Calculated properties

1. Ti12CuGa3 (#123): r2SCAN Ti–Cu nearest-neighbor distance 2.81 Å, Ti–Ti nearest-neighbor distance 2.81 Å, Ti–Ga nearest-neighbor distance 2.82 Å